Formula; Space group; Functional; Result
rhombohedral Ba₂Pd₃Pt; R-3m; r²SCAN; "density 10.21 g/cm^3; atomisation energy per atom 4.39 eV/atom; Fermi-level density of states 0.162 per eV per atom"
tetragonal (NF₄)(HF₂); I-4m2; r2SCAN+D3; "density 2.12 g/cm^3; energy relative to competing phases 29 meV per atom"
cubic NaLiAu₄; F-43m; r²SCAN; "density 11.52 g/cm^3; energy relative to competing phases 49 meV per atom; atomisation energy per atom 3.08 eV/atom; Fermi-level density of states 0.26 per eV per atom"
SrTe3; P-421m; r2SCAN+rVV10; "density 5.97 g/cm^3; energy relative to competing phases 72 meV per atom; atomisation energy per atom 3.31 eV/atom"
orthorhombic CaTa₂N₄; Pnma; r²SCAN; "density 9.16 g/cm^3; energy relative to competing phases -40 meV per atom; atomisation energy per atom 6.71 eV/atom"
tetragonal Ba₂Nb₃O₇; P4/mmm; r²SCAN; "density 6.76 g/cm^3; energy relative to competing phases 4 meV per atom; atomisation energy per atom 6.58 eV/atom; Fermi-level density of states 0.22 per eV per atom"
rhombohedral Zn₃AlSbTe₃; R3m; r2SCAN+rVV10; "density 5.30 g/cm^3; energy relative to competing phases 32 meV per atom; atomisation energy per atom 2.82 eV/atom"
orthorhombic LiCaAg; Pnma; r²SCAN; "density 3.62 g/cm^3; energy relative to competing phases -8 meV per atom; atomisation energy per atom 2.39 eV/atom; Fermi-level density of states 0.44 per eV per atom"